DFT results

Pt3Ni5 in P4/mmm, (110) surface, 3.8 Å film by HSE -> electron spin polarization in an energy window around E_F -20.21 %, maximum site-projected spin moment 1.317 μB
Mn3Zn2Ga2 in C2/m, (100) surface plane, slab thickness = 4.5 Å by HSE (remark: doubtful) -> electron spin polarization in an energy window around E_F -36.11 %
Cs2NaVI6 in P-3m1, neutral Ar interstitial, 30-atom cell by r2SCAN+D3(BJ)-ATM -> electron spin polarization in an energy window around E_F 81.82 %, total spin magnetic moment of the cell 6 μB, maximum site-projected spin moment 2.033 μB
CoRh2Pd12 in C2/m by r2SCAN+rVV10 -> electron spin polarization in an energy window around E_F -32.88 %, maximum site-projected spin moment 2.340 μB
Co2AlSi, (110) film, about 8 Å thick (on the ordered crystal's own axes), with In for the outermost Al by vdW-DF-C09 (remark: doubtful: the smearing may have much effect on the result) -> electron spin polarization in an energy window around E_F -6.39 %, maximum site-projected spin moment 0.210 μB
CoCu2Al2 in I4mm, (110) surface, 6.3 Å film by GGA-PBEsol (remark: doubtful) -> electron spin polarization in an energy window around E_F -28.93 %
Pt4Ni in C2/m by GGA-PBEsol -> electron spin polarization in an energy window around E_F -18.72 %, maximum site-projected spin moment 0.764 μB
Ni8Ge in I4/mmm, neutral missing nickel atom (v_{Ni}) (next to 1 Ge and 11 Ni), 27 atoms per supercell by r2SCAN+rVV10 (remark: doubtful: the average over energy may be far from the value at the Fermi level itself, and can even change the other way) -> electron spin polarization in an energy window around E_F -59.32 %
Nb2Co3Cu in R-3m, neutral Cu vacancy, 24-atom cell by HISS -> electron spin polarization in an energy window around E_F 19.34 %, maximum site-projected spin moment 2.078 μB
FeRh2Al8 in Immm, (001) surface plane, slab thickness = 5.3 Å by HSE (remark: not the ground state; doubtful) -> electron spin polarization in an energy window around E_F -7.29 %
CoNi2Cu5 in R3m, (11-20) surface plane, slab thickness = 3.7 Å by r2SCAN+rVV10 -> electron spin polarization in an energy window around E_F -46.77 %, maximum site-projected spin moment 2.099 μB
TaMnPt2 in I4/mmm, (100) surface plane, slab thickness = 3.9 Å by r²SCAN -> electron spin polarization in an energy window around E_F -13.43 %, maximum site-projected spin moment 4.262 μB
NiAl2O4 (nickel aluminate) in I41/amd, zinc dopant on a nickel site (Zn_{Ni}), 1 of 4 replaced by r²SCAN -> electron spin polarization in an energy window around E_F -100 %, total spin magnetic moment of the cell 6 μB
LaMnOTe2 in C2/m by r2SCAN+rVV10 (remark: not the ground state; doubtful: the average over energy may be far from the value at the Fermi level itself, and can even change the other way) -> electron spin polarization in an energy window around E_F 70.30 %
Fe2CoNi3 in Cmmm, (010) surface plane, slab thickness = 10.4 Å by HSE (remark: doubtful) -> electron spin polarization in an energy window around E_F -41.73 %
W3VS4Te4 in P3m1 by HSE06+D3(BJ) -> electron spin polarization in an energy window around E_F -39.90 %, maximum site-projected spin moment 1.244 μB